DFT results

According to DFT-r2SCAN, tetragonal Ba2Au4Ga3Bi (space group P-4m2) has a D(EF) with spin-orbit interaction of 0.48 per eV per atom.
At the DFT-r2SCAN level, rhombohedral Pd3Pt2Cu6 (space group R-3m) shows a D(EF) with spin-orbit interaction of 0.42 per eV per atom.
At the DFT-r2SCAN level, ScCu4Sn (space group F-43m) shows a D(EF) with spin-orbit interaction of 0.64 per eV per atom.
According to r²SCAN+rVV10, LiTlTeSe3 (space group Cmcm) has a D(EF) with spin-orbit interaction of 0.15 per eV per atom.
According to DFT-r2SCAN, Hf4GeC3 (space group P63/mmc) has a D(EF) with spin-orbit interaction of 0.23 per eV per atom.
According to DFT-r2SCAN, Cu3Te4 (space group C2/m) has a D(EF) with spin-orbit interaction of 0.51 per eV per atom.
According to DFT-r2SCAN, cubic NiPtCuIn (space group F-43m) has a D(EF) with spin-orbit interaction of 0.47 per eV per atom.
According to DFT-r2SCAN, PtIn (space group C2/m) has a D(EF) with spin-orbit interaction of 0.33 per eV per atom.
At the DFT-r2SCAN level, rhombohedral K4Sc3US8 (space group R-3m) shows a D(EF) with spin-orbit interaction of 0.10 per eV per atom.
According to DFT-r2SCAN, rhombohedral Co3AuSi6 (space group R-3m) has a D(EF) with spin-orbit interaction of 0.39 per eV per atom.
At the DFT-r2SCAN level, ScRhAuZn (space group F-43m) shows a D(EF) with spin-orbit interaction of 0.57 per eV per atom.
At the DFT-r2SCAN level, orthorhombic Mg6Pt2Ga (space group Immm) shows a D(EF) with spin-orbit interaction of 0.42 per eV per atom.